## α-cristobalite SiO2(101) with 4.9 single silanols per nm², Sn atom (in C6H18SbSi2Sn; bonded to Sb, and to O of the surface) of the adsorbed product of the step O-SnCl* + Sb(SiMe3)3 → O-Sn(Sb(SiMe3)2)* + SiMe3Cl (earlier: SnCl2 binds at O-H and loses Cl as HCl), coverage 0.61 per nm²
r²SCAN ΔSCF on r²SCAN+rVV10 geometries results
remark: its lab check passed, but had no case like this; its calibration, in a metal, may not carry over; the product may have lower forms; less sure, as electrons probably drifted into a level that the hole pulls down
BE(Sn 3d5/2) relative to E_vac of the surface prior to adsorption (single-line experimental calibration): 491.68 eV

## bare, distorted (100) surface of cubic TaN, Sn atom (in C6H18N3Sn; bonded to 3 N, and to Ta of the surface) of reacted Sn(NMe2)4 (split into C6H18N3Sn (on Ta) and C2H6N (on Ta)), θ = 0.65 nm⁻²
r²SCAN ΔSCF on r²SCAN+rVV10 geometries results
remark: its lab check passed, but had no case like this; the thin slab distorts; the surface is metastable, as it has a lower form; the slab is probably too thin, so it may be 0.4 eV off; its calibration, in a metal, may not carry over; other products may be lower
EB(Sn 3d5/2) (EF = 0, calibrated to one experimental line): 486.57 eV

## hydroxylated wurtzite ZnO(0001), with 5.6 bridging OH per nm², Sn atom (in Br3Sn; bonded to 3 Br, and to 2 O of the surface) of the adsorbed product of the step O-H* + SnBr4 → O-SnBr3* + HBr, coverage 0.92 per nm²
PBEsol ΔSCF on r²SCAN+rVV10 geometries results
remark: its lab check passed, but had no case like this; the slab has an unscreened polarization field; the slab's own field lowers the top's lines by roughly 0.2 eV against the substrate's; its calibration, in a metal, may not carry over; the product may have lower forms; less sure, as electrons probably drifted into a level that the hole pulls down
BE(Sn 3d5/2) relative to E_vac of the surface prior to adsorption (single-line experimental calibration): 489.98 eV

## SnO2(110) (rutile, clean surface), surface Sn atom (bonded to 5 O, and to Cl of the adsorbate; 1.3 Å below the adsorbate-free surface's top heavy atom) beside reacted SiMe3Cl (split into C3H9Si (on O) and Cl (on Sn)), θ = 0.78 nm⁻²
PBEsol ΔSCF on r²SCAN+rVV10 geometries results
remark: its lab check passed, but had no case like this; its calibration, in a metal, may not carry over; other products may be lower; less sure, as electrons probably drifted into a level that the hole pulls down
BE(Sn 3d5/2) relative to E_vac of the surface prior to adsorption (single-line experimental calibration): 492.82 eV